Calculated properties

As_Si (next to 6 Co and 3 Ti) in hexagonal TiCoSi (P-62m) (x_As = 16.7%) was studied in PBEsol, where its a equals 5.988 Å, its c-axis lattice parameter equals 3.689 Å, its average nearest-neighbor distance at the 9-coordinate dopant site equals 2.439 Å and its lattice volume change on a per-atom basis equals 0.858 %.
Co_Fe in tetragonal KFe2As2 (I4/mmm) (1/10 substitution) was studied in PBEsol, where its a equals 3.714 Å, its c-axis lattice parameter equals 13.70 Å, its average nearest-neighbor distance at the 4-coordinate dopant site equals 2.290 Å and its lattice volume change on a per-atom basis equals 0.099 %.
Bi5SbTe9 (Cm) was studied in PBE+D3(BJ), where its a equals 22.70 Å, its unit-cell edge length b equals 4.366 Å, its c-axis lattice parameter equals 11.27 Å, its crystal density equals 7.697 g/cm³, its average nearest-neighbor distance equals 3.080 Å and its angle β between the conventional lattice vectors a and c equals 116.6 deg.
Within r2SCAN, Al_Zn (site 3 of 6) in trigonal ordered ZnS0.5Se0.5 (P3m1) (x_Al = 16.7%) is found to have an a of 3.971 Å, a c-axis lattice parameter of 18.85 Å, an average nearest-neighbor distance at the 4-coordinate dopant site of 2.376 Å and a lattice volume change on a per-atom basis of 1.587 %.